Simulation summary

r²SCAN predicts that CrRuRh2 (Pmm2) has a bulk modulus B of 248 GPa. r2SCAN+rVV10 gives C18H18Cl2N2 (P21/c) a ΔE(VB1–VB2) of 0.00 eV. r2SCAN+rVV10 predicts that Ba₄SnAs₄ (P4₂/nmc) has a principal EFG component V_zz at the Ba site of -5.47 ×10²¹ V/m², an asymmetry parameter of the electric field gradient at Ba of 0.51, a magnitude of e²qQ/h at the Ba site of 31.2 MHz, a highest Ba NQR frequency of 16.3 MHz, a principal EFG component V_zz at the Sn site of 0.101 ×10²¹ V/m² and an asymmetry parameter of the electric field gradient at Sn of 0.00. r²SCAN gives BiSc₂OsO₈ (Cmmm) a volume of 12 Å³ per atom. r²SCAN predicts that Mg₁₄CuBi (P6̄m2) has a DOS(E_F) (with SOC) of 0.38 per eV per atom. r²SCAN predicts that Hf4C2PS (P-6m2) (remark: metallic, and in good metals electrons carry most of the heat) has a ratio of bulk to shear moduli (K/G) of 1.37, a compressional wave velocity of 5.77 km/s, a shear sound velocity of 3.51 km/s, an average sound velocity of 3.88 km/s, a Debye temperature (Θ_D) of 469 K and a κ_L,min of 1.2 W/m·K. r²SCAN predicts that NaBa₂AmO₆ (Fm3̄m) has a ΔE_hull of 10 meV per atom, a cohesive energy per atom of 4.92 eV atom⁻¹, a theoretical density of 6.93 g/cc and a formation enthalpy with spin-orbit coupling of -2.605 eV atom⁻¹. r2SCAN+U gives Sr3Co2WO9 (C2/m) a Co–O nearest-neighbor distance of 1.88 angstrom, a W–O nearest-neighbor distance of 1.90 angstrom and a Sr–O nearest-neighbor distance of 2.57 angstrom. r²SCAN predicts that YAgO₃ (Pbcm) has an elastic tensor component C44 of 52.3 GPa, an elastic tensor component C55 of 18.7 GPa and an elastic tensor component C66 of 73.0 GPa. GW (G0W0@r2SCAN) predicts that corundum-type Mg₄Ta₂O₉ (P3̄c1) has a calculated E_g^dir of 6.94 eV, a QP weight at the VBM of 0.79, a quasiparticle renormalization factor Z at the CBM of 0.83, a calculated E_g (with SOC) of 6.88 eV and a calculated smallest direct gap including spin–orbit coupling (SOC) of 6.88 eV. r2SCAN+rVV10 gives BaRh₂Bi₂ (Fddd) a principal EFG component V_zz at the Bi site of 51.9 ×10²¹ V/m², an asymmetry parameter of the electric field gradient at Bi of 0.16, a magnitude of e²qQ/h at the Bi site of 529 MHz and a highest Bi NQR frequency of 88.0 MHz. r²SCAN gives Cu4Zn (I4/m) an Im ε_inter at ħω = 0.5 eV of 3.9, an Im ε_inter at ħω = 0.75 eV of 1.1, an Im ε_inter at ħω = 1 eV of 0.53, an Im ε_inter at ħω = 1.25 eV of 0.32, an Im ε_inter at ħω = 1.5 eV of 0.23 and an Im ε_inter at ħω = 2 eV of 1.6.